DFT results

formula; symmetry; case; theory; remark; result
AuS2Cl; C2221, no. 20; +0.5% uniaxial strain along [100]; rev-vdW-DF2; -; cell volume per atom 24.5 A^3/atom
RbCaRhF6; F-43m, no. 216; -; GGA-PBEsol; -; "lowest zone-centre optic mode frequency (negative when imaginary) -164.7 cm^-1; average high-frequency dielectric constant 2.709; orientationally averaged refractive index in the long-wavelength limit 1.646; double refraction (n_e − n_o) 0.000"
YWO4; Cmmm, no. 65; -; GGA-PBEsol; -; compression modulus 193 GPa
In4GaScN6; P3, no. 143; on the lattice of In4GaAlN6; r²SCAN; -; conduction-band effective mass 0.19 mₑ
In4Ga3P3As4; R3m; at 1.5 GPa; PET-OMat-S (machine-learned potential); -; cell volume per atom 25.2 A^3/atom
NiGe2SeTe2; I4/mmm; on the lattice of SnGe2SeTe2; r²SCAN; -; "average nearest-neighbor distance ⟨d_NN⟩ 2.545 Å; average Ni-site bond length (6 nearest neighbors) 2.847 Å"
Cs2MoI6; P-3m1, no. 164; -; SevenNet-0 (machine-learned potential); -; lowest zone-centre optic mode frequency (negative when imaginary) 21.66 cm^-1
VAu; Pm-3m, no. 221; -; MS2; doubtful; average DOS within approximately ±0.2 eV of the Fermi level 1.038 states/eV per atom
CsSiH; P21/m, no. 11; -; HSE03; -; calculated energy band gap 0.75 eV
Y2Sc3GaN6; Pm, no. 6; -; r²SCAN; -; reciprocal of the direction-averaged inverse hole effective mass 0.440 mₑ
BaSrPbF6; Imm2; -1% uniaxial strain along [100]; HSE; -; "lattice constant a 4.200 Å; lattice parameter b 6.010 Å; c 12.72 Å; crystal density 5.646 g/cm³; average nearest-neighbor distance ⟨d_NN⟩ 2.549 Å; shortest Sr–X distance (X in the first shell) 2.531 Å"
C54H58Sn2; P-1, no. 2; -; PET-OMAD-S+D3(BJ) (machine-learned potential); -; compression modulus 8 GPa